Simulation summary

PW91 gives the (10-10) surface of RbC8 in P6/mmm (17.1 Å film) a DOS near E_F (about ±0.2 eV) of 0.376 states/eV per atom.

DFT (PBE) predicts that the (11-20) surface plane of MoHfN2 in #187 (7.3 Å film) has a DOS near E_F (about ±0.2 eV) of 0.547 states/eV per atom.

DFT (r2SCAN) gives a slab cut parallel to the (100) plane of Al3Ta (about 8 Å thick) a DOS near E_F (about ±0.2 eV) of 0.474 states/eV per atom.

DFT (PBE) predicts that the (110) surface plane of Al2CuAg in #99 (7.9 Å film) has a DOS near E_F (about ±0.2 eV) of 0.382 states/eV per atom.

DFT (LDA) gives a slab cut parallel to the (001) plane of W2V (about 13 Å thick ({110} on the underlying cubic axes), with Re for the outermost W) a DOS near E_F (about ±0.2 eV) of 0.590 states/eV per atom.

DFT (PBE) predicts that the (010) surface plane of WGeSi in #65 (8.1 Å film) has a DOS near E_F (about ±0.2 eV) of 0.497 states/eV per atom.

PBE+D3(BJ) predicts that a nanosheet of TiZrSe4 in #10 (2 layers) (remark: doubtful) has a DOS near E_F (about ±0.2 eV) of 0.165 states/eV per atom.

DFT (PBEsol) predicts that the (110) surface plane of Nb3Ta in #225 (7.0 Å film) has a DOS near E_F (about ±0.2 eV) of 1.403 states/eV per atom.

DFT (PBEsol) predicts that a (11-20) film of CaSi2 (about 10 Å thick, with Ba for the outermost Ca) has a DOS near E_F (about ±0.2 eV) of 0.243 states/eV per atom.

DFT (PBEsol) gives the (11-20) surface of V2CSi in R-3m (5.7 Å film) a DOS near E_F (about ±0.2 eV) of 0.837 states/eV per atom.

DFT (r2SCAN) predicts that the (100) surface of ZrTiCoSi2 in I-4m2 (7.6 Å film) has a DOS near E_F (about ±0.2 eV) of 0.555 states/eV per atom, a spin polarization around the Fermi energy of -3.18 % and a largest local spin magnetic moment μ_spin of 0.648 Bohr magnetons.

DFT (r2SCAN) gives the (0001) surface plane of D019 Co3Mo (6.1 Å film) (remark: doubtful) a DOS near E_F (about ±0.2 eV) of 0.846 states/eV per atom, a spin polarization around the Fermi energy of -27.44 % and a largest local spin magnetic moment μ_spin of 1.278 Bohr magnetons.

DFT (PBE) gives a slab cut parallel to the (100) plane of AlAu (about 13 Å thick, with Pb for the outermost Al) (remark: doubtful) a DOS near E_F (about ±0.2 eV) of 0.358 states/eV per atom.

DFT (LDA) predicts that the (100) surface plane of NiCoHfSi2 in #119 (7.5 Å film) has a DOS near E_F (about ±0.2 eV) of 0.783 states/eV per atom.

optB88-vdW predicts that NbTa2C3 in #164 has a DOS near E_F (about ±0.2 eV) of 0.315 states/eV per atom.

rVV10 predicts that the (001) surface plane of rocksalt HfN in #225 (13.5 Å film) has a DOS near E_F (about ±0.2 eV) of 0.303 states/eV per atom.

DFT (PBEsol) gives PbAu2Ca2 in #127 (remark: doubtful) a DOS near E_F (about ±0.2 eV) of 0.397 states/eV per atom.

DFT (PBE) predicts that the (100) surface plane of ZrCs2PAs in #71 (10.3 Å film) has a DOS near E_F (about ±0.2 eV) of 0.870 states/eV per atom.

DFT (PBEsol) gives Ni3Sn2Bi2 in C2/m a DOS near E_F (about ±0.2 eV) of 0.471 states/eV per atom.

optB88-vdW predicts that the (100) surface plane of Ni2Ti2GeSi in #31 (3.7 Å film) has a DOS near E_F (about ±0.2 eV) of 0.884 states/eV per atom.

optB88-vdW gives the (001) surface plane of ZnAgCa in #12 (21.1 Å film) a DOS near E_F (about ±0.2 eV) of 0.537 states/eV per atom.

WC predicts that VNbN2 in #156 has a DOS near E_F (about ±0.2 eV) of 0.562 states/eV per atom and a mean magnitude of the group velocity on the Fermi surface of 2.653 10⁵ m/s.

DFT (PBEsol) gives the (11-20) surface of TaP in P-6m2 (6.6 Å film) a DOS near E_F (about ±0.2 eV) of 0.549 states/eV per atom.

RPBE gives hcp Rh a DOS near E_F (about ±0.2 eV) of 1.633 states/eV per atom.